crystal	space group	system	functional	result
zirconium aluminum carbide (Zr3AlC)	Cmcm	-	r2SCAN	r2SCAN London penetration depth λL in the clean limit, including any SOC correction 62 nm; ξ_clean 765 nm; product λ⟨ω²⟩ of EPC constant and mean square phonon frequency in r2SCAN, with any SOC correction 331 meV²; logarithmic average phonon frequency ω_log in r2SCAN, including any spin-orbit correction 21.3 meV
titanium niobium oxide (TiNb4O5)	P4/mmm	spin-orbit: if heavy	r2SCAN	r2SCAN London penetration depth λL in the clean limit, including any SOC correction 67 nm; ξ_clean (r²SCAN, incl. spin-orbit coupling correction, if any) 453 nm; spread of the SC gap Δ(k) over the FS (r2SCAN, incl. any SOC correction) 106 %; product λ⟨ω²⟩ of EPC constant and mean square phonon frequency in r2SCAN, with any SOC correction 414 meV²
Zr3GeO	Cmcm	-	r2SCAN	r2SCAN London penetration depth λL in the clean limit, including any SOC correction 76 nm; ξ_clean (r²SCAN, incl. spin-orbit coupling correction, if any) 3912 nm; product λ⟨ω²⟩ of EPC constant and mean square phonon frequency in r2SCAN, with any SOC correction 257 meV²; logarithmic average phonon frequency ω_log in r2SCAN, including any spin-orbit correction 21.0 meV
Y-Ni-Zn compound Y4Ni3Zn	Pmm2	-	r2SCAN	r2SCAN London penetration depth λL in the clean limit, including any SOC correction 73 nm; ξ_clean (r²SCAN, incl. spin-orbit coupling correction, if any) 845 nm; product λ⟨ω²⟩ of EPC constant and mean square phonon frequency in r2SCAN, with any SOC correction 90 meV²; Allen–Dynes logarithmic average frequency 11.4 meV
palladium sulfide (Pd4S)	P-42_1c	-	r2SCAN	r2SCAN London penetration depth λL in the clean limit, including any SOC correction 86 nm; ξ_clean (r²SCAN, incl. spin-orbit coupling correction, if any) 2880 nm; product λ⟨ω²⟩ of EPC constant and mean square phonon frequency in r2SCAN, with any SOC correction 107 meV²; logarithmic average phonon frequency ω_log in r2SCAN, including any spin-orbit correction 13.3 meV